crystal & space group & case & method & remark & result \\
\hline
MnFe & Cmmm & +1.2% biaxial strain in the (010) plane & PBEsol & doubtful & density of electronic states g(E) within roughly 0.2 eV on either side of the Fermi level 0.963 states/eV per atom; maximum atom-resolved spin moment 1.468 μ_B; total energy per atom referenced to zero strain 2.613 meV per atom; half-trace of the in-plane stress tensor (compression negative) 3.348 GPa; spin polarization P close to the Fermi level -8.11 % \\
C$_6$H$_3$F$_5$O$_3$Se & P-1, #2 & at 1.5 gigapascals & r²SCAN+D3(BJ) & - & average volume per atom 10.4 Å3/atom \\